Formula & Symmetry & Case & Functional & Density of states within about 0.2 eV of the Fermi level [states/eV per atom] \\
\hline
ZrTiSn & P4/nmm & (101) surface, 10.6 Å film & HSE06 hybrid DFT & 0.720 \\
(100) Ca$_{2}$ScCu$_{9}$ surface & C2/m, #12 & thickness t = 12.2 Å & r2SCAN meta-GGA & 0.467 \\